First-principles data

Calculations on orthorhombic Bi2Ir3Fe4Ti9 (space group Imm2, #44) with r2SCAN yield a theoretical density of 9.32 g/cm3, a cohesive energy of the solid of 5.27 eV atom⁻¹ and a density of states at the Fermi level of 0.48 per eV per atom. Calculations on tetragonal AlMg2LiTe4 (space group I-4, #82) with HSE06 yield a theoretical smallest valence-to-conduction band separation at the same k-point of 3.01 eV. With r2SCAN+rVV10, we obtain for Cs2YBiS4 (space group P2/c) a volume of 29 Å³ per atom. With r2SCAN, we obtain for Ta2Nb3O12 (space group Pbcn) a theoretical density of 4.46 g/cm3, a signed distance to the hull of all other phases (positive above) of 98 meV/atom, a cohesive energy of the solid of 6.94 eV atom⁻¹ and a density of states at the Fermi level of 0.32 per eV per atom.